Simulation summary

low-density a-InGaZnO₄ (ρ = 4.75 g/cm³), O atom (bonded to 1 In and 2 Zn; 3.63 Å from the defect) at an O vacancy holding two H (charge +2; as one H on metal and a hydroxyl; the missing O was bonded to 1 In, 1 Ga and 1 Zn; nearest metals Ga at 1.8 Å, In at 2.1 Å, Zn at 2.6 Å, Ga at 3.1 Å and Zn at 3.8 Å) by r2SCAN meta-GGA (remark: such values missed their lab check; a learned potential made the glass) → ¹⁷O NMR quadrupolar coupling parameter C_Q 4.63 MHz, ηQ 0.68